Calculated properties

According to GGA-PBEsol, the (11-20) surface of MgZnTe2 in R3m (4.4 Å film) has a mean nearest-neighbor separation of 2.606 Å, a geometric slab thickness excluding atomic radii of 2.871 Å and a closest atom–atom distance of 2.561 Å.

According to r²SCAN, the (001) surface of Be<sub>2</sub>Na<sub>2</sub>O<sub>3</sub> in P2<sub>1</sub>/c (film thickness 7.4 Å) has a mean nearest-neighbor separation of 1.770 Å, a geometric slab thickness excluding atomic radii of 6.594 Å and a closest atom–atom distance of 1.521 Å.

According to GGA-PBEsol, a (10-11)-cut slab of Cd<sub>2</sub>BaSb<sub>2</sub> (about 7 Å thick, orientation given in the ordered crystal's axes, with europium in place of the outermost barium) has a mean nearest-neighbor separation of 2.942 Å, a geometric thickness (center to center of the outermost atoms) of 4.213 Å and a distance from a substituted site to the nearest host atom in the film of 3.290 Å.

According to GGA-PBEsol, the (10-11) surface of ilmenite-type TiCdO<sub>3</sub> (film thickness 4.3 Å) has a mean nearest-neighbor separation of 1.872 Å, a geometric slab thickness excluding atomic radii of 3.458 Å and a closest atom–atom distance of 1.766 Å.

At the GGA-PBE level, the (001) surface of B1 AgCl (film thickness 14.0 Å) shows a mean nearest-neighbor separation of 2.779 Å, a geometric slab thickness excluding atomic radii of 11.35 Å and a closest atom–atom distance of 2.746 Å.

At the GGA-PBE level, a (100)-cut slab of NiLiP (about 8 Å thick, orientation given in the ordered crystal's axes, with silver in place of the outermost lithium) shows a mean nearest-neighbor separation of 2.313 Å, a geometric thickness (center to center of the outermost atoms) of 5.957 Å and a distance from a substituted site to the nearest host atom in the film of 2.469 Å.

At the GGA-PBEsol level, a (010)-cut slab of AlIn<sub>3</sub>Sc<sub>2</sub>N<sub>6</sub> (about 10 Å thick, orientation given in the ordered crystal's axes, with phosphorus in place of the outermost nitrogen) shows a mean nearest-neighbor separation of 2.138 Å, a geometric thickness (center to center of the outermost atoms) of 10.39 Å and a distance from a substituted site to the nearest host atom in the film of 2.533 Å.

At the GGA-PBEsol level, the (11-20) surface of Al<sub>2</sub>Ga<sub>2</sub>InSb<sub>5</sub> in R3m (film thickness 6.6 Å) shows a mean nearest-neighbor separation of 2.674 Å, a geometric slab thickness excluding atomic radii of 5.224 Å and a closest atom–atom distance of 2.634 Å.

At the GGA-PBE level, the (11-20) surface of In<sub>2</sub>BPSb<sub>2</sub> in P3m1 (film thickness 8.4 Å) shows a mean nearest-neighbor separation of 2.426 Å, a geometric slab thickness excluding atomic radii of 7.556 Å and a closest atom–atom distance of 2.258 Å.

According to PBE+D3(BJ), a sheet of MoSTe in R3m (1 layer) has a mean nearest-neighbor separation of 2.517 Å, a geometric thickness (center to center of the outermost atoms) of 3.389 Å and a cell parameter a of 3.321 Å.

At the PBE+D3(BJ) level, an atomically thin sheet of Hf<sub>2</sub>SSe<sub>3</sub> in C2/m (layer number N = 1) shows a mean nearest-neighbor separation of 2.618 Å, a geometric thickness (center to center of the outermost atoms) of 3.272 Å, a cell parameter a of 3.712 Å and a lattice constant b of 12.81 Å.

According to GGA-PBEsol, GaInS<sub>3</sub> in R3c (remark: doubtful) has a mean nearest-neighbor separation of 2.433 Å.

At the r²SCAN level, the (10-10) surface of 2H-ZnSe (film thickness 10.4 Å) shows a mean nearest-neighbor separation of 2.398 Å, a geometric slab thickness excluding atomic radii of 8.482 Å and a closest atom–atom distance of 2.329 Å.

According to GGA-PBEsol, the (0001) surface of Fe<sub>2</sub>Mn in P-3m1 (film thickness 9.5 Å) (remark: doubtful) has a mean nearest-neighbor separation of 2.252 Å, a geometric slab thickness excluding atomic radii of 8.459 Å and a closest atom–atom distance of 2.107 Å.

At the GGA-PBEsol level, a (001)-cut slab of MoSi<sub>2</sub> (approx. thickness 8 Å, Al instead of the outermost Si) shows a mean nearest-neighbor separation of 2.591 Å, a geometric thickness (center to center of the outermost atoms) of 6.567 Å and a distance from a substituted site to the nearest host atom in the film of 2.615 Å.

According to GGA-PBE, the (0001) surface of Pt<sub>2</sub>Si<sub>3</sub> in P6<sub>3</sub>/mmc (film thickness 6.1 Å) has a mean nearest-neighbor separation of 2.423 Å, a geometric slab thickness excluding atomic radii of 4.038 Å and a closest atom–atom distance of 2.364 Å.

According to r²SCAN, an atomically thin sheet of GaAl<sub>2</sub>In<sub>3</sub>Se<sub>4</sub>Te<sub>2</sub> has a mean nearest-neighbor separation of 2.532 Å, a geometric thickness (center to center of the outermost atoms) of 5.551 Å, a cell parameter a of 4.002 Å, a lattice constant b of 20.70 Å, a mean separation ⟨d⟩ between gallium and its 4 closest neighbors of 2.528 Å and a mean separation ⟨d⟩ between aluminum and its 4 closest neighbors of 2.547 Å.

At the GGA-PBE level, the (110) surface of CsCl-type AuCs (film thickness 12.4 Å) shows a mean nearest-neighbor separation of 3.709 Å, a geometric slab thickness excluding atomic radii of 9.248 Å and a closest atom–atom distance of 3.706 Å.

According to GGA-PBE, the (100) surface of MnVP in P4/nmm (film thickness 8.7 Å) (remark: doubtful) has a mean nearest-neighbor separation of 2.342 Å, a geometric slab thickness excluding atomic radii of 7.391 Å and a closest atom–atom distance of 2.285 Å.

At the GGA-PBEsol level, the (11-20) surface of NbTaLi<sub>2</sub>O<sub>6</sub> in R-3 (film thickness 5.2 Å) shows a mean nearest-neighbor separation of 1.868 Å, a geometric slab thickness excluding atomic radii of 5.498 Å and a closest atom–atom distance of 1.778 Å.

At the GGA-PBE level, the (110) surface of SnKCsCl<sub>6</sub> in F-43m (film thickness 11.1 Å) shows a mean nearest-neighbor separation of 2.696 Å, a geometric slab thickness excluding atomic radii of 10.76 Å and a closest atom–atom distance of 2.444 Å.

At the GGA-PBE level, the (100) surface of RuNiSi4 in C2/m (6.3 Å film) shows a mean nearest-neighbor separation of 2.351 Å, a geometric slab thickness excluding atomic radii of 4.551 Å and a closest atom–atom distance of 2.325 Å.

According to PBE+D3(BJ), a sheet of ZrSnS2Se2 in P2/m (1 layer) has a mean nearest-neighbor separation of 2.620 Å, a geometric thickness (center to center of the outermost atoms) of 3.263 Å, a cell parameter a of 3.705 Å and a lattice constant b of 6.564 Å.

According to GGA-PBEsol, the (010) surface of Al<sub>2</sub>Ru<sub>3</sub>Nb in Cmmm (film thickness 6.4 Å) has a mean nearest-neighbor separation of 2.607 Å, a geometric slab thickness excluding atomic radii of 4.275 Å and a closest atom–atom distance of 2.581 Å.